Simulation summary

DFT-r2SCAN gives Al3O3(PO4) [R3m] a ΔHf of -3.0 eV/atom.